Calculated properties

Within transition-state theory on rev-vdW-DF2//r2SCAN+rVV10, the reaction Mo(NtBu)2(NMe2)* + H2 → MoH(NtBu)2* + HNMe2 on OH-terminated a-Al2O3 (7.2 groups/nm²) following O–H* + Mo[NC(CH3)3]2[N(CH3)2]2(g) → O–Mo[NC(CH3)3]2[N(CH3)2]* + HN(CH3)2(g) (A = 2.22 nm², P = 10 Pa) (remark: not checked against measurements; one patch of a glass that a learned potential made; the precursor's own reaction is doubtful; the slab has a lower form) is found to have an Arrhenius activation energy of the reaction from the adsorbed state at 250 °C of 1.29 eV, a base-10 logarithm of the unimolecular rate constant from the adsorbed state in s⁻¹ at 250 °C of -2.0, a common logarithm of the rate coefficient for the reverse process (per second) at 250 °C of 4.2, an Arrhenius activation energy for product desorption into the gas phase at 250 °C of 0.98 eV, a log10 k_des (k_des in s⁻¹) for the gaseous product at 250 °C of 8.9 and a log10 of the reactive sticking probability at 250 °C of -15.1.
Within PBEsol, TiO2:Ga (rutile, 2 Ga_Ti + 1 V_O in 8 f.u.) (lowest-energy configuration found, (101) film epitaxially strained to RuO2, space group P1, ideal rutile axes, single domain at 0 K and constant strain) (remark: the same calculation in r2SCAN+rVV10 missed its lab check; for one orientation of the dopants; undoped rutile TiO2 comes out much too soft) is found to have an average static dielectric constant of 80.8, a total (electronic + ionic) out-of-plane dielectric constant of 84.3, a total (electronic + ionic) dielectric constant along a of 107, a zero-frequency dielectric constant for E ∥ b of 77.7 and a static dielectric tensor component ε_cc of 57.3.
Within r2SCAN+rVV10//rev-vdW-DF2, Ru(C2H5)Cl3 adsorbed on Ru(0001) (remark: the same calculation in rev-vdW-DF2 missed its lab check) is found to have a formation energy (reference phases: Ru(s), CH4(g), HCl(g), H2(g)) of -2.53 eV.
the step SiH4* + F* → SiH3* + HF* on Mo(110) with a preadsorbed F coverage of 7.1 nm⁻² (slab cell with a surface area of 1.12 nm²) was studied in r2SCAN+rVV10//rev-vdW-DF2 (remark: the same calculation in rev-vdW-DF2 missed its lab check on clean surfaces' barriers; the layer rearranges into a higher form than its reference, and a lower one may exist; an adsorbed state may be short-lived; it may split as it lands; only an estimate, as no saddle converged), where its activation energy relative to the separately adsorbed reactants equals 1.64 eV.
Within r2SCAN+rVV10 on r2SCAN geometries, an excess Na atom in non-crystalline AlN (q = +1 e, Fermi level in mid-gap, arithmetic mean over the global-minimum sites of the cells) (remark: not checked against measurements; a learned potential made the glass; the glass settled further in some cells) is found to have a heat of solution relative to bulk Na of 0.02 eV and an incorporation energy relative to an isolated Na atom of -1.11 eV.
A substitutional Y impurity at the Si site (Y_Si) in β-silicon nitride (P6_3/m, No. 176) (charge state -1, free-carrier scattering neglected, defect concentration 1 × 10²⁰ cm⁻³, directionally averaged) was studied in PBEsol (partly with r2SCAN force constants) + T-matrix and Boltzmann transport (remark: the same calculation in r2SCAN missed its lab check on dopants that give free carriers; the defect's scattering is probably a little low; this method makes the pure crystal's conductivity far too high), where its increase in thermal resistivity at 300 K equals 15 m K/kW.
Within LAK, NiSrGe (Pnma, No. 62) (r2SCAN-optimized geometry with lattice parameters b < a < c) is found to have a specific Sharvin conductance, (001) plane of 0.284 ×10¹⁵ S/m², a specific Sharvin conductance, (100) plane of 0.186 ×10¹⁵ S/m², a specific Sharvin conductance, (010) plane of 0.308 ×10¹⁵ S/m², a specific Sharvin conductance, (110) plane of 0.291 ×10¹⁵ S/m², a specific Sharvin conductance, (101) plane of 0.191 ×10¹⁵ S/m² and a specific Sharvin conductance, (011) plane of 0.332 ×10¹⁵ S/m².
oxygen vacancy (V_O) in amorphous indium gallium zinc oxide with In:Ga:Zn = 1:3:2 (168-atom model no. 3, E_F = E_CBM, chemical potential from ½O2) was studied in HSE06 (remark: a learned potential made the glass; not checked against measurements), where its min. E_f over sites (charge state +2) equals 2.97 eV and its min. E_f over sites (charge state 0) equals 2.35 eV.
Within HSE06 on r2SCAN geometries, an O atom (bonded to 3 In at 2.12 to 2.15 Å) in a-In2O3 (defect-free, melt-quenched sample 2) (remark: such values missed their lab check; a learned potential made the glass) is found to have a C_Q (e²qQ/h) of ¹⁷O of 4.94 MHz.
gaseous InCpMe (name: (cyclopentadienyl)(methyl)indium) was studied in ωB97M-V//ωB97X-D3(BJ), where its energy change on structural relaxation of the cation after vertical ionization equals -0.92 eV and its anion energy change on relaxation from the neutral geometry (with rearrangement) equals -0.72 eV.
Within B2GP-PLYP-D3(BJ)//ωB97X-D3(BJ), the gas-phase dissociative electron attachment e⁻ + NbO(OMe) → NbO⁻ + OCH3 (remark: not checked against measurements; spin-contaminated) is found to have a thermochemical onset at 0 K of 3.24 eV.
Within PBEsol, calcium fluoride (Fm-3m, No. 225) (cubic fluorite, shear plane (111), shear direction [11-2], all other σ_ij = 0) (remark: the same calculation in r2SCAN missed its lab check; in r2SCAN an instability sets in before the peak) is found to have a τ_ideal (true shear stress, first peak) of 8.73 GPa.